According to HSE06, the (100) CaFeCoC2 surface (I-4m2) (6.8-Å-thick slab) has a calculated band-gap energy of 0.1 eV. At the N12-SX level, BeCd4S5 (I-4) shows a calculated band-gap energy of 2.7 eV. According to HSE06, the (10-10) Ga5AlN3As3 surface (P31m) (10.7-Å-thick slab) has a calculated band-gap energy of 0.6 eV. According to PBEsol, a film with its surfaces parallel to the (110) planes of Ba3Ag5 (~9 Å thick, outermost Ba replaced by Sr) has a calculated band-gap energy of 0.0 eV. At the PBEsol level, the (100) Ge2Te2S surface (Cmc21) (7.7-Å-thick slab) shows a calculated band-gap energy of 0.0 eV. At the HSE06 level, the (101) surface of PdFeOTe (P4/nmm) (3.5 Å film) shows a calculated band-gap energy of 0.0 eV. According to HSE06, the (11-20) BaHfAs2 surface (R-3m) (4.0-Å-thick slab) has a calculated band-gap energy of 1.6 eV. According to HLE17, a film with its surfaces parallel to the (100) planes of NiAl2 (film thickness ca. 8 Å, Miller indices {100} in the underlying tetragonal lattice, Ga substitution at the outermost Al positions) has a calculated band-gap energy of 0.0 eV. According to v2-sregTM, ZrNb2C3 (Immm) has a calculated band-gap energy of 0.0 eV. At the HSE06 level, BPSe4 (I-4) shows a calculated band-gap energy of 2.1 eV. According to HISS, a (001) film of CsBH4 (about 14 Å thick (on the ordered crystal's own axes), with F for the outermost H) has a calculated band-gap energy of 6.9 eV. According to HSE03+SOC, Ag5PdAl9 (R3) has a calculated band-gap energy of 0.0 eV. At the HSE06 level, the (11-20) surface of Ba2ZnAl (R3m) (8.9 Å film) shows a calculated band-gap energy of 0.0 eV. At the HSE06 level, the (100) Ir3Cu4Al3 surface (P2/m) (16.9-Å-thick slab) shows a calculated band-gap energy of 0.0 eV. According to PBE0, CsRb3TeSSe4 (Cm) has a calculated band-gap energy of 2.6 eV. At the HSE06 level, CsS (P-62m) shows a calculated band-gap energy of 2.6 eV. According to HSE06+D3, a 2D sheet of Re2SSe3 (P-1) (2 monolayers) has a calculated band-gap energy of 1.9 eV. According to GW (G0W0 from r2SCAN), a 2D sheet of Al2Si2P3Br3 (P31m) (1 monolayer) has a calculated band-gap energy of 4.2 eV. According to HSE06, CaPb3Ge2O8 (C2) has a calculated band-gap energy of 4.0 eV. According to r2SCAN, a 2D sheet of NbTi2SnS8 (C2) (3 monolayers) has a calculated band-gap energy of 0.0 eV. According to LDA, La5ZnPb3 (P63/mcm) has a calculated band-gap energy of 0.0 eV. According to HISS, the (10-10) surface of RaSr2S3 (P-3m1) (11.3 Å film) has a calculated band-gap energy of 1.6 eV. According to BEEF-vdW, the (100) surface of Cu2Zn3 (Fdd2) (8.7 Å film) has a calculated band-gap energy of 0.0 eV. According to vdW-DF-C09, Mn9SiGe2 (P-3m1) has a calculated band-gap energy of 0.0 eV. At the HSE12s level, the (11-20) SrMgNiGa surface (R3m) (4.2-Å-thick slab) shows a calculated band-gap energy of 0.0 eV. At the rVV10 level, Ti2Sn3S4Se6 (Cm) shows a calculated band-gap energy of 0.2 eV. At the HSE06 level, CaH4O2Br2 (C2/m) shows a calculated band-gap energy of 6.2 eV. At the HSE06 level, a film with its surfaces parallel to the (001) planes of SrPd5Bi2 (thickness t ≈ 12 Å (ordered-cell indices), As substitution at the outermost Bi sites) shows a calculated band-gap energy of 0.0 eV. According to HISS, K2TlCl3 (Immm) has a calculated band-gap energy of 5.2 eV. According to HSE06, the (100) Ca2MgPt2 surface (Immm) (4.3-Å-thick slab) has a calculated band-gap energy of 0.0 eV. At the HSE06 level, Fe2Ir2Rh2Pt3 (Cm) (remark: not the ground state) shows a calculated band-gap energy of 0.0 eV. At the HSEsol level, the (010) surface of Mn2ZrWO8 (Cmmm) (10.5 Å film) (remark: not the ground state) shows a calculated band-gap energy of 2.4 eV.